CaNiBN (space group P4/nmm); DFT (r2SCAN); formation energy -0.98 eV per atom
NbNaO3 (space group P2/m); DFT-PBE; magnetic moment 0.00 μB per atom